Crystal & Method & Remark & Valence offset (film less substrate) [eV] & Conduction offset (film less substrate) [eV] \\
\hline
orthorhombic CaTiO$_3$ (001)/cubic SrTiO$_3$ (110) heterointerface, lattice match 2 & r²SCAN+rVV10 with HSE06 band edges & - & -0.388 & 0.203 \\
B1 KF (100)/tetragonal AuI (001) heterointerface & r²SCAN+rVV10 with HSE06 band edges & - & -3.14 & 3.15 \\
TiO$_2$ (101) (P4$_2$/mnm)/γ-Ca$_2$GeO$_4$ (100) heterointerface & r²SCAN+rVV10 with HSE06 band edges & - & 0.897 & -1.18 \\
cubic NaCl (110)/rhombohedral BiAlO$_3$ (11-20) heterointerface & r²SCAN+rVV10 with HSE06 band edges & - & -0.381 & 2.62 \\
cubic SrTiO$_3$ (100)/tetragonal CuInSe$_2$ (110) heterointerface & r²SCAN+rVV10 with HSE06 band edges & - & -1.90 & 0.699 \\
hexagonal InN (11-20)/cubic SiGe (110) heterointerface & r²SCAN+rVV10 with HSE06 band edges & - & -1.58 & -1.90 \\
hexagonal Na$_3$As (0001)/trigonal MgBe$_2$N$_2$ (0001) heterointerface & r²SCAN+rVV10 with HSE06 band edges & - & 1.89 & -2.82 \\
cubic SrO (100)/tetragonal SrO$_2$ (001) heterointerface, lattice match 2 & r²SCAN+rVV10 with HSE06 band edges & - & 1.07 & 1.14 \\
cubic Rb$_2$PbCl$_6$ (110)/cubic CdSe (110) heterointerface & r²SCAN+rVV10 with HSE06 band edges & - & -2.10 & -1.22 \\
orthorhombic SrZrO$_3$ (010)/monoclinic Al$_2$O$_3$ (100) heterointerface & r²SCAN+rVV10 with HSE06 band edges & - & -0.133 & -1.47 \\
I-42m Cu2ZnSiTe4(001) on P-3m1 CaMg2N2(0001) & r²SCAN+rVV10 with HSE06 band edges & - & 0.278 & -2.15 \\
cubic InP (110)/SiC (110) (F-43m) heterointerface & r²SCAN+rVV10 with HSE06 band edges & - & 0.614 & -0.227 \\
tetragonal SnF$_4$ (001)/cubic HgF$_2$ (100) heterointerface & r²SCAN+rVV10 with HSE06 band edges & - & -2.76 & 0.302 \\
tetragonal Sm$_2$O$_2$Te (103)/cubic CsF (110) heterointerface & r²SCAN+rVV10 with HSE06 band edges & 4f levels left out & 5.23 & -0.0913 \\
orthorhombic SnS (100)/cubic BP (110) heterointerface & r²SCAN+rVV10 with HSE06 band edges & - & -0.265 & -0.986 \\
Pbcn BiVO4(001) on Pnnm RuP2(001) & r²SCAN+rVV10 with HSE06 band edges & - & -2.66 & -0.153 \\
Fm-3m KF(100) on Fd-3m MgIn2S4(100) & r²SCAN+rVV10 with HSE06 band edges & - & -2.41 & 3.26 \\
cubic BaO (100)/cubic CsBr (110) heterointerface, lattice match 2 & r²SCAN+rVV10 with HSE06 band edges & - & 2.08 & -0.257 \\
Pnma BaSi2O5(100) on F-43m AlP(111)A & r²SCAN+rVV10 with HSE06 band edges & - & -3.66 & 0.757 \\
Cmc21 SrBi2Ta2O9(100) on Cmcm AgCuS(010) & r²SCAN+rVV10 with HSE06 band edges & - & -2.70 & -0.0935 \\
B1 LiF (100)/tetragonal GeO$_2$ (100) heterointerface, lattice match 2 & r²SCAN+rVV10 with HSE06 band edges & - & -0.837 & 7.26 \\
tetragonal BiOCl (001)/tetragonal BaMoO$_4$ (001) heterointerface & r²SCAN+rVV10 with HSE06 band edges & - & 0.280 & -1.88 \\
P41212 SiO2(100) on Pnma SrY2O4(001) & r²SCAN+rVV10 with HSE06 band edges & - & -1.02 & 1.23 \\
SiO$_2$ (101) (I-42d)/cubic C (111) heterointerface & r²SCAN+rVV10 with HSE06 band edges & - & -3.18 & -0.653 \\
B1 LiF (100)/cubic NaCl (100) heterointerface & r²SCAN+rVV10 with HSE06 band edges & - & -2.51 & 2.65 \\
cubic AlAs (110)/orthorhombic CsPbBr$_3$ (010) heterointerface & r²SCAN+rVV10 with HSE06 band edges & - & 0.455 & 0.767 \\
trigonal BaMg$_2$Bi$_2$ (10-11)/chalcopyrite CuBS$_2$ (110) heterointerface & r²SCAN+rVV10 with HSE06 band edges & - & 2.54 & 0.370 \\
SiO$_2$ (101) (P4$_1$2$_1$2)/hexagonal MoS$_2$ (0001) heterointerface & r²SCAN+rVV10 with HSE06 band edges & - & -3.77 & 2.34 \\
Fm-3m BaSe(100) on Pm-3m CsPbF3(100) & r²SCAN+rVV10 with HSE06 band edges & - & 0.687 & 0.593 \\
orthorhombic GeSe (100)/orthorhombic CuSbS$_2$ (001) heterointerface & r²SCAN+rVV10 with HSE06 band edges & - & 0.735 & 0.427 \\
orthorhombic GdAlO$_3$ (001)/M'-type GdTaO$_4$ (001) heterointerface & r²SCAN+rVV10 with HSE06 band edges & 4f levels left out & 0.271 & 1.51 \\
I41/amd ThSiO4(100) on P63/mmc InSe(0001) & r²SCAN+rVV10 with HSE06 band edges & - & -2.59 & 3.09 \\